Calculated properties

At the r2SCAN level, one hydrogen atom introduced into the amorphous Ru<sub>80</sub>P<sub>20</sub> structure (mean over cells, at the highest saddle of the easiest endless path) (remark: a learned potential made the glass) shows a r<sub>min</sub> from H to the host of 1.71 Å and a hydrogen coordination number of 3.7.